DFT results

[G0W0 from r2SCAN] β-NaFeO2-type GaLiS2, start: r²SCAN: smallest vertical quasi-particle gap at the G₀W₀ level with an r²SCAN reference = 4.90 eV, direct QP gap minus fundamental QP gap (G_0W_0 from r2SCAN) = 0.00 eV; vs measured: band gap 4.15 eV
[r2SCAN+rVV10] AuSc3O [#74], (100) surface plane: work function = 2.87 eV
[Boltzmann equation in r2SCAN, with P's mass set to 74.9] Sr3(BO3)P [P63/mmc], temperature: 300, mass of: P, mass: 74.9: coherence fraction κC/(κP + κC) at 300 K from r2SCAN BTE calculations with one element's mass modified = 5.90 %, four-phonon scattering fraction for heat-carrying modes at 300 K from the Boltzmann transport equation with r2SCAN and an altered atomic mass for one element = 8.5 %, κ-weighted median phonon MFP at 300 K with mass substitution on one element (Boltzmann transport, r2SCAN meta-GGA) = 20.3 nm, lattice thermal conductivity along the a axis at 300 K from the Boltzmann transport equation in r2SCAN with the atomic mass of one element changed = 2.79 W/(m·K), b-axis lattice thermal conductivity at 300 K (BTE, r2SCAN) with the atomic mass of one element changed = 2.79 W/(m·K), phonon thermal conductivity in the c direction at 300 K from the BTE with r2SCAN force constants and one element assigned a different mass = 2.56 W/(m·K)
[r2SCAN+rVV10] Tl3AsS3 [#160], (11-23) surface plane: surface energy γ = 0.30 J m-2
[r2SCAN+rVV10] HfMo2 [P63/mmc]: magnetic moment = 0.00 μB per atom
[r2SCAN+rVV10] SnH6S2Cl6 [#198], (211) surface plane (remark: perhaps lowered by a distortion): surface energy γ = 0.17 J m-2
[r2SCAN+rVV10] Y3BCl3 [I4132]: theoretical density = 4.03 g cm⁻³, ΔE vs. competing phases = -56 meV per atom, cohesive energy per atom = 5.14 eV atom⁻¹, total DOS at the Fermi energy = 0.30 per eV per atom
[DFT (r2SCAN)] In4PtSr [#63], (010) surface plane: surface energy γ = 0.79 J m-2
[DFT (r2SCAN)] RuMgO4 [#13]: magnetic moment = 0.00 μB per atom
[DFT (r2SCAN)] Cr8Re [I4/mmm], (101) surface: work function = 3.98 eV
[Boltzmann equation in r2SCAN] SnZnAg2TeS3 [#8]: r2SCAN BTE coherent share of κ_lat at 300 K = 12.38 %, κL,max/κL,min at 300 K (r2SCAN, BTE) = 1.64, smallest eigenvalue of the κL tensor at 300 K (r2SCAN-BTE) = 0.68 W/(m·K), mean relative phonon linewidth at 300 K (r2SCAN) = 4.9 %, average κL at 300 K (BTE, r2SCAN) = 0.91 W/(m·K)
[strained cells' stresses (r2SCAN)] ilmenite-type VCuO3 [#148]: longitudinal modulus used as AMSET input = 218 GPa
[DFT (r2SCAN)] AlNiGd [#189], (20-21) surface plane: surface energy γ = 1.41 J m-2
[Boltzmann equation in r2SCAN+rVV10] MgTeO4 [#13]: r2SCAN BTE coherent share of κ_lat at 300 K = 2.05 %, κL,max/κL,min at 300 K (r2SCAN, BTE) = 1.62, smallest eigenvalue of the κL tensor at 300 K (r2SCAN-BTE) = 11.48 W/(m·K), average relative linewidth ⟨Γ/ω⟩ at 300 K from the r2SCAN phonon Boltzmann equation = 0.97 %, average κL at 300 K (BTE, r2SCAN) = 13.96 W/(m·K)
[DFT (r2SCAN)] ZrZnCl6 [#163]: electronic dielectric permittivity εel (r2SCAN meta-GGA) = 3.44
[hybrid DFT (HSE06)] Ba2SrThTe7 [Imm2], temperature: 300: HSE06 lattice thermal conductivity κ_lat in the c direction at 300 K from the phonon Boltzmann equation = 0.44 W/(m·K)
[Boltzmann equation in r2SCAN, with Te's mass set to 27] Mg3TeO6 [#148], temperature: 300, mass of: Te, mass: 27.0: coherence fraction κC/(κP + κC) at 300 K from r2SCAN BTE calculations with one element's mass modified = 8.00 %, four-phonon scattering fraction for heat-carrying modes at 300 K from the Boltzmann transport equation with r2SCAN and an altered atomic mass for one element = 7.1 %, κ-weighted median phonon MFP at 300 K with mass substitution on one element (Boltzmann transport, r2SCAN meta-GGA) = 37.0 nm, lattice thermal conductivity along the a axis at 300 K from the Boltzmann transport equation in r2SCAN with the atomic mass of one element changed = 9.23 W/(m·K), b-axis lattice thermal conductivity at 300 K (BTE, r2SCAN) with the atomic mass of one element changed = 9.23 W/(m·K), phonon thermal conductivity in the c direction at 300 K from the BTE with r2SCAN force constants and one element assigned a different mass = 9.23 W/(m·K)
[DFT (r2SCAN)] Sn2Mg4Ba [#136]: bulk elastic modulus = 41 GPa
[DFT (r2SCAN)] TaSiAs [P4/nmm]: width of the energy window where the principal components of Re ε differ in sign = 0.00 eV, chroma √(a*² + b*²) = 4, L* = 74.6, red–green coordinate a* = 2, CIE 1976 colour parameter b* = -3, minimum plasma frequency over polarization directions = 2.71 eV
[DFT (r2SCAN)] Pd2NiCa2 [#64]: shear modulus μ = 30 GPa, modulus of elasticity in tension = 80 GPa
[DFT (r2SCAN)] TiFe6Ga6 [Immm]: atomic volume = 13.7 Å^3/atom
[phonons alone in r2SCAN, at 300 K] Ni4Zr3Si4 [#71]: electron λ_mfp (300 K, r2SCAN, any SOC correction applied) = 25.5 nm, resistivity due to electron-phonon scattering at 300 K = 32.37 uOhm cm
[r2SCAN+rVV10] Ag2SiS3 [#14], (100) surface plane: surface energy γ = 0.46 J m-2
[DFT (r2SCAN)] ZrHfC [#74]: bulk elastic modulus = 142 GPa